Calculations on Al substituting for Cu at the asymmetric 37° grain boundary (-4 -3 5)/(-1 0 1) in θ-CuAl2 (lowest arrangement found, 1.73 antisite atoms per nm²) with r2SCAN meta-GGA (remark: not checked against measurements) yield a segregation energy averaged over the antisite atoms (from a substitutional site in bulk CuAl2, negative = favourable) of -0.59 eV.